{"compound": "NaLuF4", "space_group": "I41/amd", "method": "r²SCAN", "net spin moment [μ_B/atom]": 0.00}